GAM run on LaCuSeTe (space group R-3m) finished: energy of formation = -0.85 eV/atom
r2SCAN run on Zn3S2Te (space group I-4m2) (remark: doubtful) finished: hole mass (harmonic mean over directions) = 0.327 m_e